[r²SCAN] TiNb6Mo5 (Cmmm, No. 65): colour CIELAB (L*) = 80, colour CIELAB (a*) = 0.00, colour CIELAB (b*) = -1, colour CIELAB (C*) = 1